First-principles data

Crystal  Space group  Theory  Enthalpy of formation [eV per atom]
Pt2LaGe2  #139  r²SCAN  -0.94
Zn2ScO2N  P-3m1  HSE06+D3  -1.83
HfBaN2  #129  r²SCAN  -1.57
delafossite AlAgO2  #166  r²SCAN  -2.19